Computed values

| crystal | space group | case | method | result | experimental value |
|---|---|---|---|---|---|
| trigonal Be3WMo2N6 | P3m1, #156 | - | r²SCAN | theoretical density 7.64 g/cm³; energy relative to competing phases 2 meV/atom; E_coh 5.86 eV atom⁻¹ | - |
| AlZrF7 | P21/c | no spin | r²SCAN+U+rVV10 | theoretical density 4.05 g/cm³ | - |
| LiBa2BrO6 | Fm-3m | - | r²SCAN | theoretical density 5.79 g/cm³; energy relative to competing phases 70 meV/atom; E_coh 3.97 eV atom⁻¹ | - |
| LaYNiS5 | Pmc21 | - | r²SCAN+rVV10 | theoretical density 4.73 g/cm³; energy relative to competing phases 113 meV/atom; E_coh 5.23 eV atom⁻¹; Fermi-level density of states 0.15 per eV per atom | - |
| rhombohedral SrLa2Re4O12 | R3, #146 | non-spin-polarized | HSE | theoretical density 8.50 g/cm³ | - |
| monoclinic Ag2ZnRuO4 | C2/m, #12 | - | r²SCAN | theoretical density 7.88 g/cm³; energy relative to competing phases 222 meV/atom; E_coh 3.80 eV atom⁻¹; Fermi-level density of states 0.41 per eV per atom | - |
| La2In3N5 | Cmc21 | - | r²SCAN | theoretical density 6.76 g/cm³; energy relative to competing phases 30 meV/atom; E_coh 4.54 eV atom⁻¹ | - |
| trigonal Nb4Mn6NiBe | P-3m1, #164 | - | r²SCAN | theoretical density 7.58 g/cm³; E_coh 4.54 eV atom⁻¹; Fermi-level density of states 0.704 per eV per atom | - |
| tetragonal Ba3Mn4Zn4As4Te5 | P-4m2, #115 | - | r²SCAN | theoretical density 5.66 g/cm³; energy relative to competing phases 30 meV/atom; E_coh 3.29 eV atom⁻¹ | - |
| tetragonal LaLu2N3 | P4mm, #99 | non-spin-polarized | r²SCAN | theoretical density 9.64 g/cm³; E_coh 6.30 eV atom⁻¹; Fermi-level density of states 0.098 per eV per atom | - |
| hexagonal LiSrP | P6_3/mmc, #194 | - | r²SCAN | theoretical density 3.13 g/cm³; E_coh 3.41 eV atom⁻¹ | - |
| tetragonal Lu2Y2FeCo3C4 | P-4m2, #115 | - | r²SCAN | theoretical density 7.51 g/cm³; energy relative to competing phases 31 meV/atom; E_coh 5.88 eV atom⁻¹; Fermi-level density of states 0.43 per eV per atom | - |
| monoclinic ordered MnSn0.5Ge0.5 | P2_1, #4 | - | r²SCAN | theoretical density 7.40 g/cm³; energy relative to competing phases 165 meV/atom; E_coh 3.37 eV atom⁻¹; Fermi-level density of states 0.52 per eV per atom | - |
| CoAl2S4 | I-4 | - | r²SCAN+rVV10 | theoretical density 2.82 g/cm³; E_coh 4.57 eV atom⁻¹ | - |
| tetragonal CuFeO2 | P4_12_12, #92 | - | r²SCAN+U | theoretical density 5.05 g/cm³ | CuFeO2 (delafossite, R-3m): density 5.41 g/cm³ |
| triclinic AlSeF7 | P1, #1 | non-spin-polarized | r²SCAN | theoretical density 2.96 g/cm³; E_coh 4.04 eV atom⁻¹ | - |
| monoclinic Ag5AlS4 | P2_1, #4 | - | r²SCAN+rVV10 | theoretical density 5.62 g/cm³; energy relative to competing phases 28 meV/atom; E_coh 3.59 eV atom⁻¹ | - |
| tetragonal NaSrGeRuO6 | P4/nmm, #129 | - | r²SCAN | theoretical density 5.67 g/cm³; energy relative to competing phases 98 meV/atom; E_coh 4.88 eV atom⁻¹ | - |
| orthorhombic CaRhGa2 | Cmcm, #63 | - | r²SCAN | theoretical density 6.17 g/cm³; energy relative to competing phases 27 meV/atom; E_coh 3.99 eV atom⁻¹; Fermi-level density of states 0.48 per eV per atom | - |
| TiWS4 | P312 | - | r²SCAN+rVV10 | theoretical density 5.17 g/cm³; energy relative to competing phases 37 meV/atom; E_coh 5.45 eV atom⁻¹; Fermi-level density of states 0.04 per eV per atom | - |
| rhombohedral YNiAuZn3 | R3m, #160 | - | r²SCAN | theoretical density 9.67 g/cm³; E_coh 3.24 eV atom⁻¹; Fermi-level density of states 0.012 per eV per atom | - |
| triclinic MgIr2Si4O12 | P-1, #2 | - | r²SCAN+rVV10 | theoretical density 5.25 g/cm³; energy relative to competing phases 152 meV/atom; E_coh 6.06 eV atom⁻¹ | - |
| orthorhombic MgMnB4 | Pbam, #55 | non-spin-polarized | r²SCAN | theoretical density 3.96 g/cm³; E_coh 5.19 eV atom⁻¹; Fermi-level density of states 0.313 per eV per atom | - |
| orthorhombic W5AuBi | Pmm2, #25 | non-spin-polarized | r²SCAN | theoretical density 16.87 g/cm³; E_coh 6.46 eV atom⁻¹; Fermi-level density of states 0.397 per eV per atom | - |
| TlBiTe2 | R-3m | - | r²SCAN+rVV10 | theoretical density 8.00 g/cm³; energy relative to competing phases -34 meV/atom; E_coh 2.82 eV atom⁻¹ | density 8.06 g/cm³ |
| LaPd6Si3 | Pnma | - | r²SCAN | theoretical density 8.72 g/cm³; energy relative to competing phases 34 meV/atom; E_coh 5.03 eV atom⁻¹; Fermi-level density of states 0.39 per eV per atom | - |
| triclinic Mo3S7 | P1, #1 | - | r²SCAN+rVV10 | theoretical density 4.25 g/cm³; energy relative to competing phases 12 meV/atom; E_coh 4.83 eV atom⁻¹ | - |
| orthorhombic Ag3Ge2 | Cmcm, #63 | - | r²SCAN | theoretical density 8.04 g/cm³; energy relative to competing phases 118 meV/atom; E_coh 3.16 eV atom⁻¹; Fermi-level density of states 0.23 per eV per atom | - |
| trigonal AlSi | P-3, #147 | - | r²SCAN | theoretical density 2.48 g/cm³; energy relative to competing phases 79 meV/atom; E_coh 4.05 eV atom⁻¹; Fermi-level density of states 0.23 per eV per atom | - |
| rhombohedral Hf2Ta4VW6 | R-3m, #166 | - | r²SCAN | theoretical density 16.14 g/cm³; E_coh 7.53 eV atom⁻¹; Fermi-level density of states 0.456 per eV per atom | - |
| triclinic PdC | P1, #1 | - | r²SCAN+rVV10 | theoretical density 8.16 g/cm³; energy relative to competing phases 65 meV/atom; E_coh 6.01 eV atom⁻¹; Fermi-level density of states 0.67 per eV per atom | - |
| hexagonal Zr2Ir3Pt3 | P6_3/mmc, #194 | - | r²SCAN | theoretical density 17.61 g/cm³; energy relative to competing phases 36 meV/atom; E_coh 7.15 eV atom⁻¹; Fermi-level density of states 0.56 per eV per atom | - |